Computed values

Crystal; Case; Functional; Remark; Shortest Ir–Ir bond [Å]; max. Ir-Ir bond distance [Å]; Iridium–carbon bond distance to the adsorbate [Å]
bare Ir(111); "surface Ir atom (bonded to 9 Ir, and to C of the adsorbate; 0.1 Å above the adsorbate-free surface's top heavy atom) beside reacted MgCp2 (split into C5H5Mg (on Ir) and C5H5 (on Ir)), coverage 0.98 per nm²"; r²SCAN+rVV10; other products may be lower; 2.67; 2.77; 2.11